DFT results

Crystal  System  Method  Remark  O K-edge σ_abs at peak 1 of 2 [Mb]  O K-edge absorption cross section at the 2nd of 2 peaks [Mb]
amorphous Ga-Zn oxide (Ga:Zn = 1:5)  mean spectrum of 8 random O atoms, defect-free, quenched sample 5, 1 eV broadening, energy scale calibrated to ZnO's measured peak  r²SCAN with half a core hole  not checked against measurements; a learned potential made the glass  0.98  1.15